First-principles data

We ran HSE06 on r2SCAN geometries on a Ga atom (bonded to 4 O; 2.58 Å from the defect) at interstitial H (charge +1; as a hydroxyl; nearest metals In at 2.3 Å, Ga at 2.4 Å, In at 2.5 Å, Ga at 2.6 Å and Ga at 2.9 Å) in a-InGaZnO$_4$ (remark: such values missed their lab check; a learned potential made the glass) and found that its quadrupole coupling C_Q of ⁷¹Ga is -23.0 MHz.